DFT results

PBE0-D3(BJ) run on gaseous [Hf(OH)4]2 finished: r_min(Hf–O), centre to ligand = 1.927 Å, d_max(Hf-O), center to ligand = 2.170 Å, IAO atomic charge at the Hf centre = 1.65 e, net atomic charge of the central hafnium atom by Bader partitioning = 2.75 e, M–M distance, where M is the central atom = 3.564 Å
PBE0-D3(BJ) run on gaseous Hf(OMe)4(thf), thf: tetrahydrofuran finished: r_min(Hf–O), centre to ligand = 1.918 Å, d_max(Hf-O), center to ligand = 2.396 Å, IAO atomic charge at the Hf centre = 1.57 e, net atomic charge of the central hafnium atom by Bader partitioning = 2.70 e